crystal & symmetry & method & worst-axis ρ0λ [×10⁻¹⁶ Ω m²] \\
\hline
Mg1 Y1 Zn2 & P6₃/mmc & DFT-r2SCAN & 35.8 \\